Compound  Theory  Remark  Forward activation barrier from the adsorbed reactant [eV]
surface dissociation step CH3C(O)CHCCH* + * → CH3CCHCCH* + O* on Al/Ir-terminated IrAl(110)  r2SCAN+rVV10//rev-vdW-DF2  the same calculation in rev-vdW-DF2 missed its lab check  1.10
*CH2 → *CH + *H over Ru(10-15)  r2SCAN+rVV10//rev-vdW-DF2  the same calculation in rev-vdW-DF2 missed its lab check  0.34